Computed values

When the (100) Cs2YbCl4 surface (I4/mmm, no. 139) (10.6-Å-thick slab) is calculated with HISS (remark: doubtful: it includes the strain energy of another functional's geometry), the surface formation energy is 0.2 J m⁻².
We ran r2SCAN meta-GGA on the (110) PbSn2S2Se surface (Cmc2_1, no. 36) (11.3-Å-thick slab) (remark: doubtful: the cell's symmetry or starting geometry may have kept it from a lower structure) and found that its surface formation energy is 0.1 J m⁻².
We ran DFT (PBEsol) on the (11-20) hexagonal lanthanum oxysulfide surface (6.0-Å-thick slab) and found that its surface formation energy is 1.0 J m⁻².
We ran r2SCAN meta-GGA on the (11-20) PtNiO2 surface (R-3m, no. 166) (5.7-Å-thick slab) (remark: not the ground state) and found that its surface formation energy is 1.4 J m⁻².
We ran WC on the (100) surface of Ca6ZnAl (I4/mmm) (5.3 Å film) (remark: doubtful: it includes the strain energy of another functional's geometry) and found that its surface formation energy is 0.8 J m⁻².
We ran r2SCAN meta-GGA on the (100) face of rubidium copper trichloride (RbCuCl3) (I4/mcm, no. 140) (3.5-Å-thick slab) and found that its surface formation energy is 0.2 J m⁻².
We ran r2SCAN meta-GGA on the (11-20) HfTi3Bi2P2 surface (P3m1, no. 156) (5.5-Å-thick slab) and found that its surface formation energy is 1.4 J m⁻².
We ran DFT (PBEsol) on the (010) Cd4HgS5 surface (Imm2, no. 44) (10.3-Å-thick slab) and found that its surface formation energy is 0.4 J m⁻².
When the (100) Y3Sc2InN6 surface (C2/m, no. 12) (15.0-Å-thick slab) is calculated with PET-OMat-S (machine-learned potential), the surface formation energy is 2.3 J m⁻².
We ran DFT (PBEsol) on the (11-20) surface of Ni3Au2CuSn6 (P-31m) (7.0 Å film) and found that its surface formation energy is 1.1 J m⁻².
We ran PBEsol+D3 on the (110) surface of In2AsBi (I-42d) (4.6 Å film) (remark: doubtful: it includes the strain energy of another functional's geometry) and found that its surface formation energy is 0.5 J m⁻².
We ran r²SCAN+D4 on the (11-20) LiBeAs surface (P6_3mc, no. 186) (7.7-Å-thick slab) (remark: doubtful: it includes the strain energy of another functional's geometry) and found that its surface formation energy is 0.9 J m⁻².
When the (100) Ta4Ru surface (I4/m, no. 87) (7.2-Å-thick slab) is calculated with HSE12s (remark: doubtful: it includes the strain energy of another functional's geometry), the surface formation energy is 3.1 J m⁻².
We ran r²SCAN+D3(BJ)-ATM on the (010) MgZn2SSe2 surface (Imm2, no. 44) (10.0-Å-thick slab) and found that its surface formation energy is 0.6 J m⁻².
We ran r2SCAN meta-GGA on the (101) surface of Co3PdNi2 (P4/mmm) (9.8 Å film) (remark: doubtful: it includes the strain energy of another functional's geometry) and found that its surface formation energy is 2.2 J m⁻².
We ran DFT (PBEsol) on the (110) TaOsSb surface (F-43m, no. 216) (13.1-Å-thick slab) and found that its surface formation energy is 2.2 J m⁻².
When the (11-20) surface of NiCuAl3 (R3m) (6.9 Å film) is calculated with DFT-LDA (remark: doubtful: it includes the strain energy of another functional's geometry), the surface formation energy is 1.5 J m⁻².
We ran HSE06 hybrid DFT on the (110) BaCuMnSe3 surface (Cmcm, no. 63) (11.4-Å-thick slab) (remark: doubtful: it includes the strain energy of another functional's geometry) and found that its surface formation energy is 0.3 J m⁻².
We ran HSE06 hybrid DFT on the (100) MgPd7Sb2As2 surface (C2/m, no. 12) (8.1-Å-thick slab) (remark: doubtful: it includes the strain energy of another functional's geometry) and found that its surface formation energy is 0.8 J m⁻².
When the (100) surface of La2Ni2Ga (Cmmm) (3.9 Å film) is calculated with PET-OMat-S (machine-learned potential), the surface formation energy is 0.9 J m⁻².
When the (100) NiAg2Zn5 surface (I4/mmm, no. 139) (10.0-Å-thick slab) is calculated with GAM (remark: doubtful: it includes the strain energy of another functional's geometry), the surface formation energy is 1.1 J m⁻².
We ran vdW-DF3-opt1 on the (110) Ni3Bi2Te2 surface (C2/m, no. 12) (11.3-Å-thick slab) (remark: doubtful: it includes the strain energy of another functional's geometry) and found that its surface formation energy is 0.7 J m⁻².
We ran HISS on the (110) Ta2W2VC5 surface (I4/mmm, no. 139) (8.7-Å-thick slab) (remark: doubtful: it includes the strain energy of another functional's geometry) and found that its surface formation energy is 1.4 J m⁻².
When the (001) BaIn4Ge2 surface (P4_2/mnm, no. 136) (11.2-Å-thick slab) is calculated with r2SCAN meta-GGA, the surface formation energy is 0.4 J m⁻².